At the r2SCAN level, NbMoAs4 [P2/m] shows a Nb–neighbour distance averaged over the 11 closest atoms of 2.851 Å.